Computed values

[PBE+D3(BJ)] C15 CaAl2 (space group Fd-3m), neutral Ca vacancy, 24-atom cell: DOS within ~0.4 eV of E_F = 0.537 states/eV per atom
[LDA] rutile-type ruthenium dioxide: DOS within ~0.4 eV of E_F = 0.680 states/eV per atom
[PBE] TiBiRu2O6 (space group R3) (remark: doubtful): DOS within ~0.4 eV of E_F = 0.411 states/eV per atom, spin polarisation in the vicinity of the Fermi level = -42.61 %
[PBE] Sn2CuAgNi4 (space group P4/mmm, #123), Sn-site Sb (Sb_Sn) (14-fold site), 12.5% Sb substitution: DOS within ~0.4 eV of E_F = 0.585 states/eV per atom
[PBE] Ni3CoSi8 (space group Pmmm, #47), Si-site Sn (Sn_Si) (next to 1 Co and 3 Ni), 1-in-16 replacement: DOS within ~0.4 eV of E_F = 0.228 states/eV per atom
[PBE] In2CaSi2 (space group P4mm, #99), In-site Pb (Pb_In) (site 1 of 2), 8.33% Pb substitution: DOS within ~0.4 eV of E_F = 0.216 states/eV per atom
[LDA] Mg2SnPCl3 (space group P4/mmm), S substituting for P, 1 in 4: DOS within ~0.4 eV of E_F = 0.142 states/eV per atom
[PBEsol] tetragonal lanthanum dicarbide (space group I4/mmm, #139): DOS within ~0.4 eV of E_F = 0.328 states/eV per atom